Compound; Space group; System; Method; Remark; Result
triclinic tantalum sulfide Ta3S5; P1, triclinic; As substituting for S (site 7 of 10), substitution level 1/20; SOGGA; -; substitution energy 2.14 eV
monoclinic magnesium tin zinc oxide MgSn4ZnO6; Cm, monoclinic; nanosheet, 1L; SevenNet-l3i5+D3(BJ) (machine-learned potential); -; cleavage energy Ecl 0.30 J m-2
Au3Cu; R-3m; (11-20) surface, 8.5 Å film; HSEsol; doubtful: it includes the strain energy of another functional's geometry; specific surface energy 1.31 J m-2
PbSbO2I; -; film with its surfaces parallel to the (110) planes, thickness ≈ 11 Å, indices referred to the ordered cell; HISS; -; theoretical direct gap Eg,dir 3.625 eV
In2AsSb; P4/nmm; (100) surface, 8.5 Å film; LDA; doubtful: it includes the strain energy of another functional's geometry; specific surface energy 0.50 J m-2
Fe7Co; Fmmm; Au substituting for Co, 1 in 4; PBEsol+DMFT; -; "largest paramagnetic-state d-shell local moment at long times 0.945 Bohr magnetons; largest instantaneous d-electron local moment 2.041 Bohr magnetons"
trigonal strontium lanthanum platinum arsenide SrLaPt2As2; P-3m1, trigonal; (11-20) slab, 8.6 Å thick; r2SCAN; -; "mean nearest-neighbour distance 2.663 angstrom; separation of the film's two opposite outermost atomic planes 6.871 angstrom; smallest interatomic separation 2.438 angstrom"
InGaTe3; P21/c; (010) surface, 8.1 Å film; HSE06; -; specific surface energy 0.10 J m-2
Ga6Al2AsSb7; Cm; -; PBEsol; -; ΔHf -0.13 eV per atom
pyrochlore Sc2Si2O7; Fd-3m; -; PBEsol; -; bulk modulus B0 256 GPa
Ga3AlN4; Cm; (010) surface, 7.9 Å film; PBEsol; -; ionization energy 5.82 eV
Fe2Pt3Al; Cmmm; (010) surface, 17.5 Å film; PBEsol; -; magnetic moment per atom 1.09 μB per atom
In7GaP4As4; Pmm2; Se substituting for As (next to 4 In), 1 in 8; r2SCAN; doubtful; substitution energy -0.05 eV
tetragonal intermetallic Mg3Y2; P4/mmm, tetragonal; -; MEAM (force field); -; "Hill shear modulus 20.72 GPa; Young's modulus (Voigt–Reuss–Hill average) 53.61 GPa; elastic modulus C11 59.68 GPa; elastic modulus C12 35.72 GPa; elastic modulus C13 35.07 GPa; elastic modulus C33 58.91 GPa"
tetragonal intermetallic TaPd; P4/nmm, tetragonal; As substituting for Pd, substitution level 1/16; r²SCAN+SOC; -; density of states within about 0.4 eV of the Fermi energy 0.623 states/eV per atom
Zn7S5Te2; Cm; neutral Zn-on-Te antisite (site 1 of 2), 28-atom cell, from the pure elements; optB88-vdW; doubtful: it includes the strain energy of another functional's geometry; E_form 3.51 eV